First-principles data

formula; space group; system; method; energy of formation of a 5 nm nanocrystal based on surface slabs optimised with an ML potential instead of DFT [eV/atom]
Re2Mn4Fe8Si4Bi5; Cmmm; face: (1 1 1); r2SCAN, with faces that a learned potential relaxed and DFT didn't; 0.238
CsHf6N12Zr3; P31m; -; r2SCAN, with faces that a learned potential relaxed and DFT didn't; -1.582
Al3CV2; P63/mmc; face: (0 0 1); r2SCAN+rVV10, with faces that a learned potential relaxed and DFT didn't; -0.173
Fe10Si3Te3; P21/m; -; r2SCAN, with faces that a learned potential relaxed and DFT didn't; 0.125
Ge8Ir8K3NaZn4; P4mm; -; r2SCAN, with faces that a learned potential relaxed and DFT didn't; -0.211
Sr5Pt2Ag2Sb4Cl2; R-3m; -; r2SCAN, with faces that a learned potential relaxed and DFT didn't; -1.203
CaSi2; P63/mmc; face: (0 0 1); r2SCAN, with faces that a learned potential relaxed and DFT didn't; -0.247
Cu2TbTl; Fm-3m; face: (1 0 0); PBEsol, with faces that a learned potential relaxed and DFT didn't; -0.015
Bi3La5; P63/mcm; face: (0 0 1); r2SCAN+rVV10, with faces that a learned potential relaxed and DFT didn't; -0.758
Sc2O; P42/mnm; face: (0 0 1); r2SCAN, with faces that a learned potential relaxed and DFT didn't; -1.918
RbVF4; P-62m; -; r2SCAN+U, with faces that a learned potential relaxed and DFT didn't; -3.143
GdScWO6; P321; -; BEEF-vdW, with faces that a learned potential relaxed and DFT didn't; -2.888
Rb2Se3Te; P213; -; r2SCAN+rVV10, with faces that a learned potential relaxed and DFT didn't; -0.746
B16Bi7Hf12K; Pm; -; r2SCAN+rVV10, with faces that a learned potential relaxed and DFT didn't; -0.647
CoFe4Sb4; I4/m; -; r2SCAN, with faces that a learned potential relaxed and DFT didn't; 0.212
B2In2Nb4Sn; P-6m2; -; r2SCAN+rVV10, with faces that a learned potential relaxed and DFT didn't; -0.179